Formula & Symmetry & Method & Result \\
\hline
Pb3SnTe4 & C2/m & LAK & V/N 36.9 A^3/atom \\
ordered Mg$_{0.25}$Hg$_{0.375}$Zn$_{0.375}$S & #156 & PET-OMAD-S+D3(BJ) (machine-learned potential) & G$_{Hill}$ 18.49 GPa; aggregate Young's modulus Y (VRH) 50.82 GPa; C$_{11}$ 89.97 GPa; C$_{12}$ 54.82 GPa; C$_{13}$ 50.56 GPa; C$_{33}$ 119.2 GPa \\